DFT results

DFT-r2SCAN predicts that the (131) surface of InBr in Cmcm has a surface energy of 0.13 J/m2.